Calculated properties

Task: estimate the PET-OMAD-S (machine-learned potential) result for Al4P2BiSb (Pmm2).
Answer: E_f -0.21 eV per atom

Q: What does GGA-PBEsol give for CdHgSe2 (P3m1)?
A: The lowest optical phonon frequency at Γ (imaginary shown as negative) is 24.66 cm⁻¹.

Q: What does GGA-PBE give for an isolated sheet of W2S3Te?
A: The m_e* is 0.45 mₑ.

Task: estimate the r²SCAN result for olivine Mg2SiO4.
Answer: calculated lowest direct bandgap 5.671 eV
Measurements on it find a band gap of 8.7 eV (forsterite, 300 K, normal-incidence specular reflectance).